titanium mononitride (space group Fm-3m, cubic), Ar at a vacancy trap on the N sublattice, Ar next to 6 Ti and 12 N | r2SCAN | vibrational energy ħω of Ar in the fixed host (lowest of three modes) 33 meV | vibrational energy ħω of Ar in the fixed host (middle of three modes) 33 meV | vibrational energy ħω of Ar in the fixed host (highest of three modes) 33 meV
Rh (space group Fm-3m), Ar trapped at a vacancy, Ar next to 12 Rh | r2SCAN | vibrational energy ħω of Ar in the fixed host (lowest of three modes) 21 meV | vibrational energy ħω of Ar in the fixed host (middle of three modes) 21 meV | vibrational energy ħω of Ar in the fixed host (highest of three modes) 21 meV